formula; symmetry; system; method; remark; result
non-crystalline InGaZnO4 carrying 6.9 OH per nm² of surface; -; "surface O atom (bonded to H and Ga, and to Ta of the adsorbate; 0.3 Å below the adsorbate-free surface's top heavy atom) beside the adsorbed product of the step O-TaCl4* + H2O → O-TaCl3(OH)* + HCl (earlier: TaCl5 binds at O-H and loses Cl as HCl), coverage 0.86 × 10¹⁴ cm⁻²"; HSE06 ΔSCF on r²SCAN+rVV10 geometries; "its lab check passed, but had no case like this; one small patch, and a learned potential made the glass; the surface is metastable, as it has a lower form; the product may have lower forms"; "core-level O 1s binding energy (from the vacuum level of the adsorbate-free surface, calibrated to one measured line) 537.72 eV; core-level O 1s binding-energy shift (relative to the substrate's own line) 3.18 eV"
diffusion of the Ni vacancy along the Σ5 (210)[001] symmetric tilt grain boundary in fluorite NiSi2; -; -; r2SCAN meta-GGA; not checked against measurements; "migration barrier (along [001]) 2.11 eV; migration barrier (along [1-20]) 2.11 eV; migration barrier in the easiest direction minus the bulk's -0.12 eV; migration barrier in the easiest direction minus the bulk's, plus the segregation energy -1.41 eV"
gaseous GaMe2(NiPr2); -; name: (diisopropylamido)dimethylgallium; binary-encounter-Bethe (BEB) theory on Hartree-Fock orbitals with an ωB97M-V threshold; not checked against measurements; "peak total electron-impact ionization cross section 27.0 Å²; electron energy at the peak of the ionization cross section 76 eV"
aqueous conversion of [Hf(HPO4)(H2O)6]²⁺ (dodecahedral, singlet, ligand bound by 2 phosphoryl O, protonated at phosphoryl O) to [Hf(H2PO4)(OH)(H2O)5]²⁺ (pentagonal bipyramidal, singlet, ligand bound by 1 phosphoryl O, protonated at phosphoryl O ×2); -; "balanced by liquid water; ligand, in any protonation state: phosphate"; r²SCAN-D4/SMD//B3LYP-D4 with no outer waters; not checked against measurements; standard Gibbs energy change at 25 °C 0.5 kJ/mol
bare ruthenium(0001); -; reaction SiMe2(NMe2)2 → SiMe2(NMe2)* + NMe2* (SiMe2(NMe2)2 = bis(dimethylamino)dimethylsilane), 10 Pa gas pressure, 1.01 nm² cell; transition-state theory on rev-vdW-DF2//r²SCAN+rVV10; "this method missed its lab check on sticking probabilities; with estimated vibrations"; log10 of the rate constant of the reaction from the adsorbed state in s⁻¹ (250 °C) 6.8
gas-phase reaction BMe → B + Me; -; -; r²SCAN-D4//PBE0-D3(BJ); not checked against measurements; bond dissociation enthalpy at 298 K 368.3 kJ/mol
ZrO2 (Pca2₁) doped with Ge at 3.12% of the cation sublattice; -; stress-free, Zr31GeO64 SQS supercell, one configuration; r²SCAN+rVV10; not checked against measurements; mean optical permittivity 5.03
cubic zinc selenide; F-43m; CTB on (111), ortho-twin; PBEsol on r²SCAN geometries; not checked against measurements; fault energy 9.5 mJ/m²
AlN(0001), with NH2 on three in four of the top Al atoms and NH3 on the rest; -; "Cl atom (bonded to Al; accepting an H bond from N) of intact adsorbed AlMe2Cl, coverage 1.00 per nm²"; r²SCAN on r²SCAN+rVV10 geometries; the slab has an unscreened polarization field; "Bader charge of Cl (ground state) -0.83 e; Bader charge of Cl (with the core hole, counting its charge) 0.00 e; adsorbate's gain of Bader electrons with the core hole (which overstates the charge transfer) 0.10"
SiF2I(ads) → SiF2(ads) + I(ads) on Si-terminated CoSi2(111); -; -; optB88-vdW//rev-vdW-DF2; the same calculation in rev-vdW-DF2 missed its lab check; activation barrier from the adsorbed reactant 0.11 eV
Hf0.5Zr0.5O2:Y (Pca2₁, 6.25% cation-site substitution, 1.56% of O sites vacant for charge balance); -; polar-phase (111) in-plane lattice, ε_∥ = -1%, this phase in its lowest-energy epitaxial orientation, single quasirandom Hf15Zr15Y2O63 supercell; HSE06 on r²SCAN+rVV10 geometries; not checked against measurements; energy relative to the polar Pca21 film 0.0 meV per formula unit
CH2CH2OH* → CH2CHOH* + H* on Ir(111); -; -; harmonic transition-state theory on rev-vdW-DF2; this method missed its lab check on barriers; "log10 of the forward rate constant in s⁻¹ (200 °C) 8.9; log10 of the forward rate constant in s⁻¹ (300 °C) 9.8; log10 of the forward rate constant in s⁻¹ (400 °C) 10.4; log10 of the backward rate constant in s⁻¹ (300 °C, per site at unit coverages) 6.8"